Computed values

amorphous oxide with a metal composition of In:Ga:Zn = 5:1:6, Zn atom (bonded to 4 O at 1.93 to 2.25 Å), no defects, quench #2 by DFT (r2SCAN) (remark: such values missed their lab check; a learned potential made the glass) → quadrupole coupling C_Q of ⁶⁷Zn 26.2 MHz, field-gradient asymmetry η 0.10
reduced-density amorphous InGaZnO4 (ρ = 5.53 g cm⁻³), Zn atom (bonded to 4 O at 1.89 to 2.10 Å), no defects, quench #7 by DFT (r2SCAN) (remark: such values missed their lab check; a learned potential made the glass) → quadrupole coupling C_Q of ⁶⁷Zn -19.3 MHz, field-gradient asymmetry η 0.72